Calculated properties

We ran LAK on r2SCAN geometries on an O atom (bonded to 4 In; 3.60 Å from the defect) at an O vacancy holding two H (charge +2; as one H on metal and a hydroxyl; the missing O was bonded to 4 In; nearest metals In at 1.9 Å, In at 2.4 Å, In at 2.5 Å, In at 2.9 Å and Zn at 3.5 Å) in amorphous indium zinc oxide with an atomic In:Zn ratio of 2:1 (remark: such values missed their lab check; a learned potential made the glass) and found that its oxygen-17 quadrupolar coupling C_Q is -1.61 MHz.
When an O atom (bonded to 2 In and 1 Ga; 2.94 Å from the defect) at an O vacancy (charge 0; the missing O was bonded to 1 In and 2 Ga; nearest metals In at 1.6 Å, Ga at 1.7 Å, Ga at 2.4 Å, Ga at 3.2 Å and Ga at 3.7 Å) in amorphous indium gallium oxide with an atomic In:Ga ratio of 1:2 is calculated with LAK on r2SCAN geometries (remark: such values missed their lab check; a learned potential made the glass), the oxygen-17 quadrupolar coupling C_Q is 5.33 MHz.